{"compound": "Sc₄TiN₅", "space_group": "I4/mmm", "method": "r2SCAN meta-GGA", "electrical resistivity of a square nanowire 8 nm wide at 300 K (r2SCAN, with any SOC correction) [uOhm cm]": 51.5, "electron Drude lifetime τ_D at T = 300 K from r2SCAN, with spin–orbit correction if any [fs]": 12.5, "electrical resistivity due to phonon scattering at 77 K in the Ziman approximation, using r2SCAN with any correction for spin-orbit interaction [uOhm cm]": 2.53, "ω_p (r2SCAN + SOC correction, if any) [eV]": 3.57, "temperature coefficient of resistivity (TCR) due to electron-phonon scattering at 300 K [% per K]": 0.444, "ρ_max/ρ_min over directions (r2SCAN, SOC-corrected where applicable)": 2.06}
{"compound": "Zr₃NbC", "space_group": "C2/m", "method": "r2SCAN meta-GGA", "electrical resistivity of a square nanowire 8 nm wide at 300 K (r2SCAN, with any SOC correction) [uOhm cm]": 108.3, "electron Drude lifetime τ_D at T = 300 K from r2SCAN, with spin–orbit correction if any [fs]": 9.5, "electrical resistivity due to phonon scattering at 77 K in the Ziman approximation, using r2SCAN with any correction for spin-orbit interaction [uOhm cm]": 14.05, "ω_p (r2SCAN + SOC correction, if any) [eV]": 2.39, "r2SCAN phonon-limited temperature coefficient of resistivity α at 300 K with any correction for spin-orbit coupling [% per K]": 0.373, "ρ_max/ρ_min over directions (r2SCAN, SOC-corrected where applicable)": 1.31}
{"compound": "Ti2InN", "space_group": "P63/mmc", "method": "r2SCAN meta-GGA", "electrical resistivity of a square nanowire 8 nm wide at 300 K (r2SCAN, with any SOC correction) [uOhm cm]": 54.0, "electron Drude lifetime τ_D at T = 300 K from r2SCAN, with spin–orbit correction if any [fs]": 12.6, "electrical resistivity due to phonon scattering at 77 K in the Ziman approximation, using r2SCAN with any correction for spin-orbit interaction [uOhm cm]": 2.90, "ω_p (r2SCAN + SOC correction, if any) [eV]": 3.40, "r2SCAN phonon-limited temperature coefficient of resistivity α at 300 K with any correction for spin-orbit coupling [% per K]": 0.424, "ρ_max/ρ_min over directions (r2SCAN, SOC-corrected where applicable)": 1.09}
{"compound": "Pr₃PS₂", "space_group": "Immm", "method": "r2SCAN meta-GGA", "electrical resistivity of a square nanowire 8 nm wide at 300 K (r2SCAN, with any SOC correction) [uOhm cm]": 30.2, "electron Drude lifetime τ_D at T = 300 K from r2SCAN, with spin–orbit correction if any [fs]": 9.5, "phonon-limited electrical resistivity at 77 K from the Ziman formula [uOhm cm]": 3.12, "ω_p (r2SCAN + SOC correction, if any) [eV]": 5.14, "r2SCAN phonon-limited temperature coefficient of resistivity α at 300 K with any correction for spin-orbit coupling [% per K]": 0.364, "ρ_max/ρ_min over directions (r2SCAN, SOC-corrected where applicable)": 1.37}